Crystal & Case & Theory & Remark & (+1/0) charge transition level above the VBM of amorphous InGaZnO4 [eV] \\
\hline
O-vacancy defect with NH added, near the a-SiO2/a-InGaZnO4 heterointerface & 1.2 Å into the amorphous InGaZnO4 from interface 2 & HSE06 hybrid DFT & one site in one model; a metastable level; the glass itself may hold the carrier; this method missed its lab check & 0.31 \\